{"formula": "hafnon (HfSiO₄)", "case": "element: O", "xc": "r²SCAN+rVV10, harmonic", "RMS displacement of O along one axis at 298 K (r2SCAN) [Å]": 0.072}